Computed values

Crystal; Space group; System; Theory; Computed smallest direct gap [eV]
tetragonal Al2MgSe4; I-42m; -; LC-ωPBE; 7.934
ScAl4As5; I-4; on the lattice of GaAl4As5; HSE06; 2.477